Computed values

Formula, Symmetry, Case, Method, Remark, Result
Ga₂LaPd₂Sc, -, "(101̄0) slab, approximately 12 Å thick, with In on the outermost Ga sites", GGA-PBEsol, -, average nearest-neighbor distance ⟨dNN⟩ 2.700 angstrom; thickness between the outermost atoms 10.93 angstrom; distance from a substituted site to the nearest host atom in the film 2.712 angstrom
PdPt₅(110) slab, P4/mmm, thickness t = 7.8 Å, r²SCAN, -, average nearest-neighbor distance ⟨dNN⟩ 2.722 angstrom; slab thickness between the outermost nuclei 6.016 angstrom; minimum interatomic distance 2.689 angstrom
Cu₂Ga₄NiSr(101̄0) slab, R3̄m, thickness t = 3.6 Å, r²SCAN, -, average nearest-neighbor distance ⟨dNN⟩ 2.455 angstrom; slab thickness between the outermost nuclei 4.777 angstrom; minimum interatomic distance 2.295 angstrom
Ge₂Pd₂U(100) slab, I4/mmm, thickness t = 8.2 Å, GGA-PBEsol, not the ground state, average nearest-neighbor distance ⟨dNN⟩ 2.560 angstrom; slab thickness between the outermost nuclei 6.551 angstrom; minimum interatomic distance 2.433 angstrom
CdCoOS, -, "(100) slab, roughly 11 angstroms thick, using the ordered phase's crystallographic axes, outermost cadmium atoms replaced by calcium", GGA-PBEsol, -, average nearest-neighbor distance ⟨dNN⟩ 2.131 angstrom; thickness between the outermost atoms 10.13 angstrom; distance from a substituted site to the nearest host atom in the film 2.219 angstrom
Pd₈W(110) slab, I4/mmm, thickness t = 11.6 Å, r²SCAN, -, average nearest-neighbor distance ⟨dNN⟩ 2.679 angstrom; slab thickness between the outermost nuclei 9.654 angstrom; minimum interatomic distance 2.652 angstrom
As₂GdNi₄(001) slab, P4₂/mnm, thickness t = 9.3 Å, GGA-PBEsol, -, average nearest-neighbor distance ⟨dNN⟩ 2.401 angstrom; slab thickness between the outermost nuclei 7.695 angstrom; minimum interatomic distance 2.270 angstrom
Fe₂LaNP(100) slab, Cmcm, thickness t = 7.5 Å, r²SCAN, -, average nearest-neighbor distance ⟨dNN⟩ 2.024 angstrom; slab thickness between the outermost nuclei 5.720 angstrom; minimum interatomic distance 1.708 angstrom
Mg4PtSi2, R-3m, "(11-20) surface, 6.6 Å film", r²SCAN, -, average nearest-neighbor distance ⟨dNN⟩ 2.531 angstrom; slab thickness between the outermost nuclei 4.562 angstrom; minimum interatomic distance 2.358 angstrom
BBaPRu₂(100) slab, I4mm, thickness t = 4.0 Å, GGA-PBEsol, -, average nearest-neighbor distance ⟨dNN⟩ 2.281 angstrom; slab thickness between the outermost nuclei 2.953 angstrom; minimum interatomic distance 1.970 angstrom
AlCuNi₂(100) slab, I4/mmm, thickness t = 3.7 Å, r²SCAN, -, average nearest-neighbor distance ⟨dNN⟩ 2.405 angstrom; slab thickness between the outermost nuclei 2.045 angstrom; minimum interatomic distance 2.400 angstrom
Al3PAs2, I-4m2, "(100) surface, 7.9 Å film", GGA-PBEsol, -, average nearest-neighbor distance ⟨dNN⟩ 2.394 angstrom; slab thickness between the outermost nuclei 6.494 angstrom; minimum interatomic distance 2.340 angstrom